Simulation summary

With r²SCAN, we obtain for Ba2PI (space group R3m, rhombohedral) a formation energy of -1.74 eV/atom.